First-principles data

Formula & Space group & System & Theory & Remark & Result \\
\hline
bixbyite yttrium oxide & - & Cu on the Y site (Cu$_{\mathrm{Y}}$), most stable configuration of each charge state & HSE06 & not checked against measurements & lowest principal value of the force dipole tensor at defect charge q = -2, Fermi level at the top of the valence band (positive when it dilates the crystal) 2.5 eV; intermediate principal double-force moment of the defect (elastic dipole, positive = expansive), charge -2, Fermi level at the top of the valence band 5.4 eV; elastic dipole tensor, max. principal value (q = -2, E$_F$ at VBM, > 0 for expansion) 8.3 eV \\
beta-Ga2O3 & C2/m & F on O's site next to a vacancy of O, in its lowest form at each charge & r²SCAN & not checked against measurements & lowest principal value of the force dipole tensor at defect charge q = +1, Fermi level at the top of the valence band (positive when it dilates the crystal) -9.3 eV; intermediate principal double-force moment of the defect (elastic dipole, positive = expansive), charge +1, Fermi level at the top of the valence band -1.0 eV; elastic dipole tensor, max. principal value (q = +1, E$_F$ at VBM, > 0 for expansion) 1.7 eV \\
bixbyite In2O3 & Ia-3 & Li on In's site, in its lowest form at each charge & r²SCAN & not checked against measurements & lowest eigenvalue of the elastic dipole tensor in charge state 0 (positive for lattice expansion) -9.6 eV; intermediate eigenvalue of the elastic dipole tensor in charge state 0 (positive for lattice expansion) -2.1 eV; P$_1$ in the 0 charge state (elastic dipole principal values ordered P$_1$ ≥ P$_2$ ≥ P$_3$, positive for dilatation of the crystal) 1.2 eV \\
CuAu-I ordered InGaAs2 & P-4m2 & vacancy of Ga next to interstitial H, an ordered alloy, in its lowest form at each charge & r²SCAN & not checked against measurements & lowest principal value of the force dipole tensor at defect charge q = -1, Fermi level at the top of the valence band (positive when it dilates the crystal) -4.9 eV; intermediate principal double-force moment of the defect (elastic dipole, positive = expansive), charge -1, Fermi level at the top of the valence band -1.3 eV; elastic dipole tensor, max. principal value (q = -1, E$_F$ at VBM, > 0 for expansion) -1.0 eV \\
monoclinic zirconia & P2$_1$/c, No. 14 & F on the O site (F$_{\mathrm{O}}$), most stable configuration of each charge state & HSE06 & the supercell may bias an open shell's anisotropy; not checked against measurements & lowest eigenvalue of the elastic dipole tensor in charge state 0 (positive for lattice expansion) 0.4 eV; intermediate eigenvalue of the elastic dipole tensor in charge state 0 (positive for lattice expansion) 1.8 eV; P$_1$ in the 0 charge state (elastic dipole principal values ordered P$_1$ ≥ P$_2$ ≥ P$_3$, positive for dilatation of the crystal) 4.2 eV \\
gallium nitride & - & nitrogen–gallium divacancy (V$_{\mathrm{N}}$–V$_{\mathrm{Ga}}$), most stable configuration of each charge state & r²SCAN & not checked against measurements & lowest principal value of the force dipole tensor at defect charge q = -2, Fermi level at the top of the valence band (positive when it dilates the crystal) -5.9 eV; intermediate principal double-force moment of the defect (elastic dipole, positive = expansive), charge -2, Fermi level at the top of the valence band -5.9 eV; elastic dipole tensor, max. principal value (q = -2, E$_F$ at VBM, > 0 for expansion) 2.2 eV \\
InGaZnO4 & P2/m & Sb on Ga's site, with its cations ordered, in its lowest form at each charge & DD-r²SCAN & not checked against measurements & lowest eigenvalue of the elastic dipole tensor in charge state 0 (positive for lattice expansion) 8.2 eV; intermediate eigenvalue of the elastic dipole tensor in charge state 0 (positive for lattice expansion) 14.8 eV; P$_1$ in the 0 charge state (elastic dipole principal values ordered P$_1$ ≥ P$_2$ ≥ P$_3$, positive for dilatation of the crystal) 18.6 eV \\
Au & Fm-3m & Al on Au's site next to a vacancy of Au, in the lowest form on its migration path & r²SCAN & a rival form or path lies close; the same calculation in PBEsol missed its lab check & minimum principal component of the elastic dipole tensor (positive = expansive) -10.7 eV; intermediate principal elastic dipole component (sign convention: positive = expansive) -10.1 eV; P$_1$ (elastic dipole principal values ordered P$_1$ ≥ P$_2$ ≥ P$_3$, positive for dilatation of the crystal) -10.1 eV \\
diamond cubic Si & Fd-3m & interstitial Hf, in its lowest form at each charge & HSE06 & the spin is unsure & lowest eigenvalue of the elastic dipole tensor in charge state 0 (positive for lattice expansion) 6.7 eV; intermediate eigenvalue of the elastic dipole tensor in charge state 0 (positive for lattice expansion) 7.0 eV; P$_1$ in the 0 charge state (elastic dipole principal values ordered P$_1$ ≥ P$_2$ ≥ P$_3$, positive for dilatation of the crystal) 7.0 eV \\
zinc oxide & - & Zn monovacancy paired with Li on the Zn site (V$_{\mathrm{Zn}}$–Li$_{\mathrm{Zn}}$), most stable configuration of each charge state & HSE06 & not checked against measurements & lowest principal value of the force dipole tensor at defect charge q = -2, Fermi level at the top of the valence band (positive when it dilates the crystal) -0.3 eV; intermediate principal double-force moment of the defect (elastic dipole, positive = expansive), charge -2, Fermi level at the top of the valence band 0.3 eV; elastic dipole tensor, max. principal value (q = -2, E$_F$ at VBM, > 0 for expansion) 0.6 eV \\
rutile tin dioxide & - & tin–oxygen divacancy (V$_{\mathrm{Sn}}$–V$_{\mathrm{O}}$), most stable configuration of each charge state & HSE06 & not checked against measurements & lowest principal value of the force dipole tensor at defect charge q = -2, Fermi level at the top of the valence band (positive when it dilates the crystal) 3.6 eV; intermediate principal double-force moment of the defect (elastic dipole, positive = expansive), charge -2, Fermi level at the top of the valence band 5.9 eV; elastic dipole tensor, max. principal value (q = -2, E$_F$ at VBM, > 0 for expansion) 16.3 eV \\
gallium arsenide & - & As monovacancy paired with C on the As site (V$_{\mathrm{As}}$–C$_{\mathrm{As}}$), most stable configuration of each charge state & r²SCAN & - & lowest eigenvalue of the elastic dipole tensor in charge state 0 (positive for lattice expansion) -23.5 eV; intermediate eigenvalue of the elastic dipole tensor in charge state 0 (positive for lattice expansion) -14.0 eV; P$_1$ in the 0 charge state (elastic dipole principal values ordered P$_1$ ≥ P$_2$ ≥ P$_3$, positive for dilatation of the crystal) -10.0 eV \\
aluminum nitride & - & O on the N site paired with O on the N site (O$_{\mathrm{N}}$–O$_{\mathrm{N}}$), most stable configuration of each charge state & r²SCAN & not checked against measurements & lowest principal value of the force dipole tensor at defect charge q = -2, Fermi level at the top of the valence band (positive when it dilates the crystal) -1.7 eV; intermediate principal double-force moment of the defect (elastic dipole, positive = expansive), charge -2, Fermi level at the top of the valence band 21.4 eV; elastic dipole tensor, max. principal value (q = -2, E$_F$ at VBM, > 0 for expansion) 22.9 eV \\
zinc selenide & - & H at an interstitial site paired with H at an interstitial site (H$_{\mathrm{i}}$–H$_{\mathrm{i}}$), most stable configuration of each charge state & r²SCAN & the pair may not be bound; not checked against measurements & lowest principal value of the force dipole tensor at defect charge q = +2, Fermi level at the top of the valence band (positive when it dilates the crystal) 11.4 eV; intermediate principal double-force moment of the defect (elastic dipole, positive = expansive), charge +2, Fermi level at the top of the valence band 13.0 eV; elastic dipole tensor, max. principal value (q = +2, E$_F$ at VBM, > 0 for expansion) 15.4 eV \\
alpha-Al2O3 & R-3c & F on O's site next to a vacancy of Al, in its lowest form at each charge & HSE06 & the supercell may bias an open shell's anisotropy; not checked against measurements & lowest eigenvalue of the elastic dipole tensor in charge state 0 (positive for lattice expansion) 3.8 eV; intermediate eigenvalue of the elastic dipole tensor in charge state 0 (positive for lattice expansion) 6.7 eV; P$_1$ in the 0 charge state (elastic dipole principal values ordered P$_1$ ≥ P$_2$ ≥ P$_3$, positive for dilatation of the crystal) 8.5 eV \\
hafnium oxide & Pca2$_1$, No. 29 & Mg on the Hf site paired with C on the O site (Mg$_{\mathrm{Hf}}$–C$_{\mathrm{O}}$), most stable configuration of each charge state & r²SCAN & not checked against measurements & lowest principal value of the force dipole tensor at defect charge q = +2, Fermi level at the top of the valence band (positive when it dilates the crystal) -1.3 eV; intermediate principal double-force moment of the defect (elastic dipole, positive = expansive), charge +2, Fermi level at the top of the valence band 6.5 eV; elastic dipole tensor, max. principal value (q = +2, E$_F$ at VBM, > 0 for expansion) 11.7 eV \\
cubic scandium oxide & Ia-3, No. 206 & H at an interstitial site paired with a Sc monovacancy (H$_{\mathrm{i}}$–V$_{\mathrm{Sc}}$), most stable configuration of each charge state & r²SCAN & not checked against measurements & lowest eigenvalue of the elastic dipole tensor in charge state 0 (positive for lattice expansion) -2.8 eV; intermediate eigenvalue of the elastic dipole tensor in charge state 0 (positive for lattice expansion) 7.4 eV; P$_1$ in the 0 charge state (elastic dipole principal values ordered P$_1$ ≥ P$_2$ ≥ P$_3$, positive for dilatation of the crystal) 10.3 eV \\
zinc-blende SiGe & F-43m & P on Si's site next to interstitial F, an ordered alloy, in its lowest form at each charge & HSE06 & not checked against measurements & lowest eigenvalue of the elastic dipole tensor in charge state 0 (positive for lattice expansion) 0.5 eV; intermediate eigenvalue of the elastic dipole tensor in charge state 0 (positive for lattice expansion) 2.9 eV; P$_1$ in the 0 charge state (elastic dipole principal values ordered P$_1$ ≥ P$_2$ ≥ P$_3$, positive for dilatation of the crystal) 3.6 eV \\
theta-copper dialuminide & I4/mcm, No. 140 & Zn on the Al site (Zn$_{\mathrm{Al}}$) & r²SCAN & not checked against measurements & minimum principal component of the elastic dipole tensor (positive = expansive) -2.0 eV; intermediate principal elastic dipole component (sign convention: positive = expansive) -0.3 eV; P$_1$ (elastic dipole principal values ordered P$_1$ ≥ P$_2$ ≥ P$_3$, positive for dilatation of the crystal) 0.5 eV \\
α-quartz SiO2 & P3221 & Cr on Si's site, in its lowest form at each charge & HSE06 & the supercell may bias an open shell's anisotropy; not checked against measurements & lowest principal value of the force dipole tensor at defect charge q = -1, Fermi level at the top of the valence band (positive when it dilates the crystal) 0.8 eV; intermediate principal double-force moment of the defect (elastic dipole, positive = expansive), charge -1, Fermi level at the top of the valence band 1.3 eV; elastic dipole tensor, max. principal value (q = -1, E$_F$ at VBM, > 0 for expansion) 8.1 eV \\
C54 titanium disilicide & Fddd, No. 70 & Zr on the Ti site (Zr$_{\mathrm{Ti}}$) & r²SCAN & not checked against measurements & minimum principal component of the elastic dipole tensor (positive = expansive) 6.5 eV; intermediate principal elastic dipole component (sign convention: positive = expansive) 8.3 eV; P$_1$ (elastic dipole principal values ordered P$_1$ ≥ P$_2$ ≥ P$_3$, positive for dilatation of the crystal) 8.8 eV \\
cubic boron nitride & - & N monovacancy (V$_{\mathrm{N}}$), most stable configuration of each charge state & HSE06 & not checked against measurements & lowest eigenvalue of the elastic dipole tensor in charge state 0 (positive for lattice expansion) -8.7 eV; intermediate eigenvalue of the elastic dipole tensor in charge state 0 (positive for lattice expansion) -8.7 eV; P$_1$ in the 0 charge state (elastic dipole principal values ordered P$_1$ ≥ P$_2$ ≥ P$_3$, positive for dilatation of the crystal) 7.6 eV \\
ordered Hf$_{0.5}$Zr$_{0.5}$O$_2$ & Pc, No. 7 & Cr on the Hf site (Cr$_{\mathrm{Hf}}$), chemically ordered alloy, most stable configuration at every charge state & HSE06 & the supercell may bias an open shell's anisotropy; not checked against measurements & lowest principal value of the force dipole tensor at defect charge q = -2, Fermi level at the top of the valence band (positive when it dilates the crystal) -0.2 eV; intermediate principal double-force moment of the defect (elastic dipole, positive = expansive), charge -2, Fermi level at the top of the valence band 3.9 eV; elastic dipole tensor, max. principal value (q = -2, E$_F$ at VBM, > 0 for expansion) 9.7 eV \\
body-centered cubic tantalum & - & F at an interstitial site (F$_{\mathrm{i}}$), at the lowest point of the migration energy curve & r²SCAN & the same calculation in PBEsol missed its lab check & minimum principal component of the elastic dipole tensor (positive = expansive) 10.1 eV; intermediate principal elastic dipole component (sign convention: positive = expansive) 10.1 eV; P$_1$ (elastic dipole principal values ordered P$_1$ ≥ P$_2$ ≥ P$_3$, positive for dilatation of the crystal) 16.3 eV \\